compound  space group  case  functional  remark  sum of As atomic spin populations [electrons]  sum of Ga atomic spin populations [electrons]  sum of Sn atomic spin populations [electrons]
zinc-blende GaAs  F-43m  Sn on Ga's site next to a vacancy of Ga, charge -1, spin 1/2, about C1 symmetry  DD-PBE0 on HSE06 geometries  probably depends on the cell's size; sensitive to the k-mesh  0.85  0.15  0.00